Q: What does RPBE on r2SCAN+rVV10 geometries give for an Cr adatom on monolayer 1H-MoS₂ (free-standing, one S vacancy in the upper face) under 2% biaxial tension (remark: the same calculation in r2SCAN+rVV10 missed its lab check; the top is a crossing of two electronic states)?
A: The energy at the top of the pass-through barrier, relative to the atom far from the sheet is 0.83 eV and the energy at the through-sheet saddle point with respect to an adatom on the defect-free sheet is 1.68 eV.

Task: estimate the RPBE-D3(0) on r2SCAN+rVV10 geometries result for one Br atom on free-standing monolayer 1H-MoS₂ with O in place of one S of the upper face (remark: r2SCAN+rVV10 missed the one such barrier measured; bonds of the sheet break open; new bonds form within the sheet; partly strain, at r2SCAN+rVV10's lattice constant).
Answer: ΔE from the free atom to the saddle point for through-sheet diffusion 7.99 eV, relative energy at the transition state for passing through the sheet (reference ½ Br₂) 9.11 eV and ΔETS (permeation, pristine-sheet adatom reference) 8.71 eV

Q: What does HSE06+rVV10 on r2SCAN+rVV10 geometries give for isolated Hf atom on defective free-standing ML 1T-HfSe₂ (one V_Se, upper Se sublayer) (remark: the same calculation in r2SCAN+rVV10 missed its lab check; may not be converged)?
A: The energy at the top of the pass-through barrier, relative to the atom far from the sheet is -3.07 eV and the energy at the through-sheet saddle point with respect to an adatom on the defect-free sheet is 1.43 eV.

Q: What does r2SCAN+rVV10 give for one Ti adatom on freestanding perfect 1H-MoS₂ monolayer with the in-plane lattice expanded by 6% biaxially (remark: this method missed its lab check; may not be converged; the highest hop lies on one face, not in the crossing)?
A: The energy at the top of the pass-through barrier, relative to the atom far from the sheet is -3.18 eV and the E_f of the penetration transition state (μ_Ti = bulk Ti) is 1.69 eV.

Q: What does r2SCAN+rVV10 give for lone Sc atom on a substrate-free pristine InSe single layer (remark: this method missed its lab check)?
A: The energy at the top of the pass-through barrier, relative to the atom far from the sheet is -2.18 eV and the E_f of the penetration transition state (μ_Sc = bulk Sc) is 2.02 eV.

Q: What does RPBE-D3(0) on r2SCAN+rVV10 geometries give for atomic chlorine (one atom) on free-standing pristine ML 1H-MoS₂ (remark: r2SCAN+rVV10 missed the one such barrier measured; bonds of the sheet break open; new bonds form within the sheet; partly strain, at r2SCAN+rVV10's lattice constant)?
A: The ΔE from the free atom to the saddle point for through-sheet diffusion is 7.20 eV and the relative energy at the transition state for passing through the sheet (reference ½ Cl₂) is 8.50 eV.

Task: estimate the rev-vdW-DF2 on r2SCAN+rVV10 geometries result for one Ca atom on free-standing 1L 1H-MoS₂ with a 21.8°-misoriented 5-7 tilt boundary with Mo-Mo bonds (remark: the same calculation in r2SCAN+rVV10 missed its lab check; the saddle is unconfirmed).
Answer: energy at the top of the pass-through barrier, relative to the atom far from the sheet 0.86 eV and energy at the through-sheet saddle point with respect to an adatom on the defect-free sheet 2.21 eV

Task: estimate the HSE06-D3(BJ) on r2SCAN+rVV10 geometries result for atomic hydrogen (one atom) on free-standing pristine ML 1H-MoS₂ (remark: r2SCAN+rVV10 missed the one such barrier measured; partly strain, at r2SCAN+rVV10's lattice constant).
Answer: ΔE from the free atom to the saddle point for through-sheet diffusion 0.19 eV and relative energy at the transition state for passing through the sheet (reference ½ H₂) 2.45 eV

Task: estimate the r2SCAN+rVV10 result for one Si atom on freestanding O-doped porous graphene (one C₆ ring removed, O substituting for the 6 rim atoms) (remark: not checked against measurements; roughly relaxed, and needn't be a minimum or a saddle).
Answer: energy relative to the free atom held at the neck of the widest channel -0.04 eV

Task: estimate the HSE06+rVV10 on r2SCAN+rVV10 geometries result for one Cd atom on free-standing pristine monolayer 1T-PtS2 (remark: the same calculation in r2SCAN+rVV10 missed its lab check; may not be converged; the highest hop lies on one face, not in the crossing).
Answer: energy at the top of the pass-through barrier, relative to the atom far from the sheet 3.10 eV

Task: estimate the rev-vdW-DF2 on r2SCAN+rVV10 geometries result for one F atom on free-standing graphene with a trivacancy (remark: r2SCAN+rVV10 missed the one such barrier measured; partly strain, at r2SCAN+rVV10's lattice constant).
Answer: ΔE from the free atom to the saddle point for through-sheet diffusion -5.11 eV, relative energy at the transition state for passing through the sheet (reference ½ F₂) -3.93 eV and ΔETS (permeation, pristine-sheet adatom reference) -3.22 eV